Computed values

TPSS gives Ta2Nb2VMoN6 (P-6) (remark: doubtful: it includes the strain energy of another functional's geometry) a ΔHf of -0.96 eV atom⁻¹.